First-principles data

Compound & Space group & Method & CBM effective mass [m_0] \\
\hline
orthorhombic ScInN$_{2}$ & Pmmm, orthorhombic & PBEsol & 0.32 \\